Calculated properties

Within r2SCAN, the (110) facet of monoclinic CuNbO$_{3}$ [C2/m, #12] is found to have an E$_{surf}$ of 0.59 J/m2. The (211) facet of orthorhombic W$_{3}$Cr$_{5}$ [Amm2, #38] (non-spin-polarized) was studied in PBEsol, where its E$_{surf}$ equals 3.69 J/m2. The (211) facet of tetragonal RbInTe$_{2}$ [I4/mcm, #140] was studied in r2SCAN+rVV10, where its E$_{surf}$ equals 0.35 J/m2. The (111) facet of tetragonal TiMnIr$_{2}$ [P4/mmm, #123] was studied in r2SCAN, where its E$_{surf}$ equals 2.27 J/m2.